Formula; Symmetry; Method; Incompressibility [GPa]
Pb₂ZnSnTe₄; P2/m, no. 10; SevenNet-l3i5 (machine-learned potential); 39